Calculated properties

DFT (LDA) run on MgCd2Zn3Te6 [Pmm2, #25] (remark: doubtful: it includes the strain energy of another functional's geometry) finished: E_f = -0.33 eV/atom
PET-OMAD-S (machine-learned potential) run on AuIn2SbTe2 [I-4m2, #119], on the lattice of AgIn2SbTe2 finished: lowest zone-center optical phonon frequency (negative if imaginary) = 20.60 cm⁻¹
DFT-r2SCAN run on BaMg5P4 [P-3m1, #164], +2.25% uniaxial strain along [1-100] finished: mean transverse strain ε_trans = -0.649 %
sX-LDA run on GaSiCN [P3m1, #156], on the lattice of AlSiCN finished: calculated band gap = 4.01 eV
PET-OMat-S (machine-learned potential) run on SrPbSe2 [P4/mmm, #123] (remark: without LO-TO splitting) finished: highest phonon wavenumber at q = 0 (without LO–TO splitting) = 143 cm⁻¹
DFT-r2SCAN run on SnGe5Si2 [Amm2] (remark: without LO-TO splitting) finished: highest phonon wavenumber at q = 0 (without LO–TO splitting) = 383 cm⁻¹
evGW0@r2SCAN run on montroydite (HgO) [Pnma], +2% biaxial strain in the (001) plane, other dimensions held finished: calculated band gap = 2.89 eV [experiment: unstrained HgO (montroydite, Pnma): band gap 1.9 eV]
DFT-PBEsol run on TlGaAlP3 [P3m1] finished: lowest zone-center optical phonon frequency (negative if imaginary) = 44.32 cm⁻¹